Computed values

Calculations on Br5 C1 K2 O1 Os1(1 0 0) surface [Pnma, #62] (O-terminated, with Br, C and OsBr2 beneath, from the bulk band edges) with r²SCAN+rVV10 yield an electron affinity of 5.47 eV. With r²SCAN+rVV10 with HSE06 band edges, we obtain for antisite Te on the Ge sublattice (Te_Ge) in ordered GeTe0.875Se0.125 [R3m, #160] (site 3a at 0 0 0.5) (remark: further charges may be stable) a unpaired electrons (charge +1) of 1 and a unpaired electrons (charge -2) of 0.00. With r2SCAN meta-GGA, we obtain for the (11-3) surface of Sr2NdBiO6 [P21/c] (ending in O (out of 3 O) over 2 O (out of 3 O) and O) (remark: 4f levels left out) a filled surface states above valence top of 0.89 eV, an empty surface states below conduction bottom of 0.30 eV and a tensile surface stress averaged over directions of 0.1 N/m. With r²SCAN with HSE06 band edges, we obtain for Mo4 O15 Y2 [P2_1/c, #14] (remark: only lower bounds) a p type limit above valence band of 2.00 eV and a n type limit below conduction band of 0.41 eV. With PBE0, we obtain for a defect pair of a vacancy on the N sublattice and a C atom occupying a B lattice site (V_N–C_B) in c-BN (remark: C_B–v_N can rearrange into a lower defect; v_N can rearrange into a lower defect) a binding energy (positive if they attract) (C_B(+1) + v_N(+1) → C_B–v_N(+2)) of -0.09 eV, a binding energy (positive if they attract) (C_B(+1) + v_N(0) → C_B–v_N(+1)) of 2.02 eV and a binding energy (positive if they attract) (C_B(+1) + v_N(-1) → C_B–v_N(0)) of 2.97 eV. Calculations on the (100) surface of BaAg2O2 [I41/amd] (ending in half a plane of Ag over BaAgO2, from the bulk band edges) with HSE06 hybrid DFT yield an ionization energy of 4.67 eV. Calculations on S on Cd's site in MgCd4S5 [I-4] with r²SCAN+rVV10 with HSE06 band edges yield a unpaired electrons (charge +2) of 0.00, a unpaired electrons (charge +1) of 1, a unpaired electrons (charge 0) of 0.00, a unpaired electrons (charge -1) of 1 and a unpaired electrons (charge -2) of 0.00. Calculations on a vacancy on the P sublattice (V_P) in ordered GaAs0.75P0.25 [P-43m, #215] with HSE06 hybrid DFT (remark: further charges may be stable) yield a transition level above valence band (+3/+1) of 0.19 eV, a transition level below conduction band (+3/+1) of 1.48 eV, a transition level above valence band (+1/-1) of 0.84 eV, a transition level below conduction band (+1/-1) of 0.83 eV, a transition level above valence band (-1/-3) of 1.60 eV and a transition level below conduction band (-1/-3) of 0.07 eV.